Computed values

* Nb [Im-3m], In on Nb's site at the 1/2⟨111⟩ screw dislocation, Burgers vector 1/2⟨111⟩, line along ⟨111⟩, one defect per 8.5 Å of line: GGA-PBEsol dNN(In) at the dislocation core 2.87 Å, q_Löwdin(In) at the dislocation core -0.76 e, distance from the dislocation core center to the most stable site 6.0 Å, percentage excess in Voronoi volume at its preferred site in the pristine core 0.3 %
* Al [Fm3̄m], substitutional In (Al site) at the 1/2⟨110⟩ dislocation of 60° character, Burgers vector 1/2⟨110⟩, line along ⟨110⟩, glide plane (111), one defect per 8.5 Å of line: GGA-PBEsol dNN(In) at the dislocation core 2.84 Å, q_Löwdin(In) at the dislocation core -0.06 e, distance from the dislocation core center to the most stable site 2.9 Å, percentage excess in Voronoi volume at its preferred site in the pristine core 8.2 %
* gallium phosphide GaP [F4̄3m], indium on the gallium sublattice at the Ga-core 90° Shockley partial dislocation, Burgers vector 1/6⟨112⟩, line along ⟨110⟩, glide plane (111), core structure: glide set, with the double-period reconstruction, one defect per 15.4 Å of line: r²SCAN dNN(In) at the dislocation core, q = 0 2.53 Å, Löwdin charge on In at the dislocation core in charge state 0 0.34 e, distance of the lowest-energy site from the dislocation core centre, charge state 0 2.5 Å, percentage excess in Voronoi volume, in the pristine core, at its preferred site in charge state 0 7.1 %